Calculated properties

| formula | space group | theory | result | expt. |
|---|---|---|---|---|
| tetragonal Ga₅Co₄V | P4/mmm, #123 | r2SCAN | V 3d orbital occupancy per atom 4.0; normalized first moment of the occupied V 3d projected density of states about E_F -1.74 eV; Co 3d orbital occupancy per atom 8.0; normalized first moment of the occupied Co 3d projected density of states about E_F -1.96 eV; Ga 4s orbital occupancy per atom 1.0; normalized first moment of the occupied Ga 4s projected density of states about E_F -7.79 eV | - |
| orthorhombic AlRhLa₂ | Amm2, #38 | r2SCAN | shear modulus μ 15.5 GPa; modulus of elasticity in tension 42.5 GPa; Poisson's ratio 0.37; volumetric mass density 6.47 g cm⁻³; bulk modulus B 53.8 GPa; universal anisotropy factor A_U 1.0 | - |
| rhombohedral Np₃Tl₄NaS₈ | R3̄m, #166 | r²SCAN+rVV10 | nearest-neighbour Np–S distance 2.72 angstrom; nearest-neighbour Na–S distance 2.86 angstrom; nearest-neighbour Tl–S distance 3.14 angstrom | - |
| ScMg8Pd6 | R-3 | r2SCAN | worst-axis ρ_0λ 17.6 ×10⁻¹⁶ Ω m² | - |
| monoclinic AuPtPdLa₂ | P2₁/m, #11 | r2SCAN | partial DOS of La 5d states at E_F per eV and La atom 0.89; partial DOS of La 4f states at E_F per eV and La atom 0.087; partial DOS of Pd 4d states at E_F per eV and Pd atom 0.19; partial DOS of Pt 5d states at E_F per eV and Pt atom 0.17; partial DOS of Au 5d states at E_F per eV and Au atom 0.063 | - |
| monoclinic RuK₂Cl₂F₄ | C2/m, #12 | r²SCAN shifted to the HSE06 gap | computed energy difference ΔE (absorption onset minus band gap) 1.42 eV; absorption threshold for vertical transitions at α = 10 μm⁻¹ 4.64 eV; direct contribution to the absorption coefficient at 589 nm 0.00 per μm; ideal PCE at 0.5 μm absorber thickness (direct transitions only) 2.4 % | - |
| trigonal zinc sulfide (ZnS) | P3m1, #156 | r2SCAN | linear pressure coefficient of E_g 58.9 meV/GPa; computed change in band gap per unit volumetric strain -4.63 eV; computed change in the smallest direct energy gap per unit volumetric strain -4.63 eV; bulk modulus B 78.5 GPa | ZnS (phase not stated): pressure slope of the gap 63.5 meV/GPa (linear coefficient); ZnS (sphalerite, F-43m): bulk modulus 75.2 GPa (isotropic polycrystal average) |
| Sr2MnCrN4 | Pmmn | r2SCAN | average volume per atom 14.7 Å³/atom | - |